{"compound": "monoclinic CsK2CrCl8", "space_group": "P2/m, no. 10", "method": "HSE06 hybrid DFT", "computed band gap [eV]": 0.00}
{"compound": "monoclinic RbBeAmF6", "space_group": "P21/m, no. 11", "method": "HSE06 hybrid DFT", "computed band gap [eV]": 3.82}
{"compound": "monoclinic Na2AgPaTe4", "space_group": "P2/m, no. 10", "method": "HSE06 hybrid DFT", "computed band gap [eV]": 0.94}
{"compound": "triclinic RbCo2PdBr8", "space_group": "P-1, no. 2", "method": "HSE06 hybrid DFT", "computed band gap [eV]": 1.01}
{"compound": "orthorhombic NbRh2Zn", "space_group": "Pmmn, no. 59", "method": "r2SCAN meta-GGA", "computed band gap [eV]": 0.00}
{"compound": "cubic Zr6AgIn", "space_group": "Pm-3, no. 200", "method": "r2SCAN meta-GGA", "computed band gap [eV]": 0.00}
{"compound": "hexagonal Ca2Mg2GeSi", "space_group": "P-6m2, no. 187", "method": "r2SCAN meta-GGA", "computed band gap [eV]": 0.00}
{"compound": "rhombohedral Pb3As2Te6", "space_group": "R-3m, no. 166", "method": "HSE06 hybrid DFT", "computed band gap [eV]": 0.58}
{"compound": "rhombohedral MgCr3(SO4)6", "space_group": "R3, no. 146", "method": "HSE06 hybrid DFT", "computed band gap [eV]": 1.07}
{"compound": "tetragonal YCm4N5", "space_group": "I4/m, no. 87", "method": "r2SCAN meta-GGA", "computed band gap [eV]": 0.00}
{"compound": "SrBi2SnO6", "space_group": "R3", "method": "r2SCAN meta-GGA", "computed band gap [eV]": 3.39}
{"compound": "EuMgPb", "space_group": "Pnma", "method": "HSE06 hybrid DFT", "computed band gap [eV]": 0.00}
{"compound": "TmNiAl", "space_group": "P-62m", "method": "r2SCAN meta-GGA", "remark": "4f levels left out", "computed band gap [eV]": 0.00}
{"compound": "monoclinic C7H6N2O3", "space_group": "P21/c, no. 14", "method": "HSE06 hybrid DFT", "computed band gap [eV]": 2.91}
{"compound": "monoclinic Tl2RuF6", "space_group": "C2/m, no. 12", "method": "HSE06 hybrid DFT", "computed band gap [eV]": 2.44}
{"compound": "monoclinic CuMg(SeO3)2", "space_group": "C2/m, no. 12", "method": "HSE06 hybrid DFT", "computed band gap [eV]": 3.82}
{"compound": "rhombohedral CdIn4P4S", "space_group": "R3m, no. 160", "method": "HSE06 hybrid DFT", "computed band gap [eV]": 1.30}
{"compound": "monoclinic Y2Ti4Co3N3", "space_group": "C2/c, no. 15", "method": "r2SCAN meta-GGA", "computed band gap [eV]": 0.00}
{"compound": "Rb3TlS3", "space_group": "C2/m", "method": "HSE06 hybrid DFT", "computed band gap [eV]": 2.86}
{"compound": "monoclinic Lu2Te4O11", "space_group": "C2/c, no. 15", "method": "HSE06 hybrid DFT", "computed band gap [eV]": 4.61}
{"compound": "monoclinic Cs2CeSc2Se6", "space_group": "C2/m, no. 12", "method": "HSE06 hybrid DFT", "computed band gap [eV]": 1.96}
{"compound": "Heusler Ru2TaGa", "space_group": "Fm-3m, no. 225", "method": "HSE06 hybrid DFT", "computed band gap [eV]": 0.33}
{"compound": "chalcopyrite MgSnAs2", "space_group": "I-42d", "method": "GW (G0W0@r2SCAN)", "computed band gap [eV]": 1.49}
{"compound": "RaCr2(P2O7)2", "space_group": "P-1", "method": "HSE06 hybrid DFT", "computed band gap [eV]": 5.18}